First-principles data

## Hf3S4 [Cmmm]
r2SCAN results
total magnetic moment per atom: 0.00 Bohr magnetons per atom

## Gd3InO6 [R-3]
r2SCAN results
density ρ: 7.53 g/cm3
ΔE vs. competing phases: 8 meV per atom
cohesive energy: 6.40 eV/atom